crystal	system	theory	remark	result
Sr,Mo-codoped polar orthorhombic ZrO2 (Pca2₁) with 3.12% Sr and 3.12% Mo on the cation sites	mechanically free, single Zr30SrMoO64 SQS, monodomain, long axis as 1, polarization as 3, sign of P taken from the fluorite reference	PBEsol	not checked against measurements	piezoelectric tensor component d33 -2.8 pm/V; piezoelectric tensor component d31 -5.5 pm/V; piezoelectric tensor component d32 -2.9 pm/V; piezoelectric tensor component d15 -4.1 pm/V; piezoelectric tensor component d24 11.2 pm/V; thin-film piezoelectric coefficient d33,f along c, substrate-clamped -5.36 pm/V
amorphous TiO2 with 4.1 OH/nm²	reaction O-[C3H9Si]* + Hf(NMe2)4 → O-Hf(NMe2)3* + [C3H9Si]NMe2 (Hf(NMe2)4 = tetrakis(dimethylamido)hafnium) at a full inhibitor layer of (dimethylamino)trimethylsilane (bound by SiMe3(NMe2) + H* → SiC3H9* + C2H7N; 3.4 per nm²), slab cell with a surface area of 1.46 nm²	HSE06-D3(BJ)//r2SCAN+rVV10	not checked against measurements; one patch of a glass that a learned potential made	reaction energy with the products still adsorbed, referenced to the separated reactants -0.21 eV; ΔE, separated reactants → separated products -0.52 eV
amorphous GaZnO_x (Ga/Zn = 1/5)	O atom (bonded to 4 Zn at 1.91 to 2.04 Å), melt-quench model no. 2, without defects	HSE06 on r2SCAN geometries	such values missed their lab check; a learned potential made the glass	¹⁷O quadrupolar coupling constant C_Q 2.15 MHz
Ti adatom on the Se side of free-standing monolayer Janus 2H-MoSSe	-	r2SCAN+rVV10+SOC	the same atoms are lower as another defect; such values missed their lab check	ε(+1/0) − E_v 0.88 eV; E_c − ε(+1/0) 0.72 eV; absolute (+1/0) transition level (vacuum level = 0) -4.94 eV; ε(0/-1) − E_v 1.76 eV; E_c − ε(0/-1) -0.16 eV; absolute (0/-1) transition level (vacuum level = 0) -4.05 eV